initially bare Ni(100), after adsorbing 8.3 H per nm², 0.96 nm² cell | r2SCAN+rVV10 (remark: from a provisional projection) | mean ICOHP per H–Ni bond, added H with 4 Ni neighbours -1.15 eV | avg. H-Ni bond order from ICOBI, added H on 4 Ni 0.16